Within LAK on r²SCAN geometries, an O atom (bonded to 2 In and 2 Ga; 2.22 Å from the defect) at an O vacancy holding two H (charge +2; as one H on metal and a hydroxyl; the missing O was bonded to 1 In and 2 Ga; nearest metals Ga at 1.8 Å, Ga at 2.0 Å, In at 2.6 Å, In at 3.3 Å and In at 3.3 Å) in amorphous In-Ga oxide (In:Ga = 2:1) (remark: such values missed their lab check; a learned potential made the glass; includes a lasting rearrangement of the glass) is found to have a nuclear quadrupole coupling constant C_Q of ¹⁷O of 1.43 MHz.